First-principles data

KInSb (No. 12); r2SCAN+rVV10 shifted to the HSE06 gap; computed onset above band gap: 0.29 eV; onset of direct absorption at 10 per μm: 1.64 eV; direct absorption at 589 nm: 14 per μm; efficiency of an ideal solar cell 0.5 μm thick by direct absorption: 14.9 %
MnVO₄ (No. 7); r2SCAN+U shifted to the HSE06 gap; computed onset above band gap: 0.14 eV; onset of direct absorption at 10 per μm: 2.13 eV; direct absorption at 589 nm: 6.2 per μm; efficiency of an ideal solar cell 0.5 μm thick by direct absorption: 22.3 %
BaCaBiBr (R-3m); r2SCAN shifted to the HSE06 gap with spin–orbit coupling; computed onset above band gap: 0.18 eV; onset of direct absorption at 10 per μm: 2.43 eV; direct absorption at 589 nm: 0.00 per μm; efficiency of an ideal solar cell 0.5 μm thick by direct absorption: 16.9 %
Pb₃Bi₂Po₂S₄ (No. 166); r2SCAN+rVV10 shifted to the HSE06 gap; computed onset above band gap: 0.51 eV; onset of direct absorption at 10 per μm: 1.67 eV; direct absorption at 589 nm: 30 per μm; efficiency of an ideal solar cell 0.5 μm thick by direct absorption: 16.4 %
CaAg₂TiS₄ (No. 121); r2SCAN shifted to the HSE06 gap; computed onset above band gap: 0.21 eV; onset of direct absorption at 10 per μm: 2.89 eV; direct absorption at 589 nm: 0.00 per μm; efficiency of an ideal solar cell 0.5 μm thick by direct absorption: 10.5 %
In₃SbTe₆ (No. 11); r2SCAN shifted to the HSE06 gap with spin–orbit coupling; computed onset above band gap: 0.14 eV; onset of direct absorption at 10 per μm: 1.09 eV; direct absorption at 589 nm: 46 per μm; efficiency of an ideal solar cell 0.5 μm thick by direct absorption: 7.5 %
BaLaMgRuO₆ (No. 82); r2SCAN shifted to the HSE06 gap; computed onset above band gap: 0.30 eV; onset of direct absorption at 10 per μm: 2.99 eV; direct absorption at 589 nm: 0.00 per μm; efficiency of an ideal solar cell 0.5 μm thick by direct absorption: 7.0 %
LaBiZnFeO6 (Pc); r2SCAN+U shifted to the HSE06 gap; computed onset above band gap: 0.20 eV; onset of direct absorption at 10 per μm: 1.27 eV; direct absorption at 589 nm: 15 per μm; efficiency of an ideal solar cell 0.5 μm thick by direct absorption: 25.0 %